substitutional fluorine impurity (F_O) in low-density (5.53 g cm⁻³) amorphous InGaZnO4, nearest neighbors of the original O atom: Ga (1.86 Å), Zn (1.94 Å), In (2.32 Å), In (2.40 Å)
functional: DD-PBE0
remark: a learned potential made the glass; not checked against measurements; one site in one model
energy of reaction of ½F2 with the oxygen vacancy of charge 0 to give a filled site of charge +1 (Fermi level at the bottom of the conduction band, negative if energetically favourable): -3.97 eV
energy of reaction of ½F2 with the oxygen vacancy of charge +2 to give a filled site of charge +1 (Fermi level at the bottom of the conduction band, negative if energetically favourable): -5.02 eV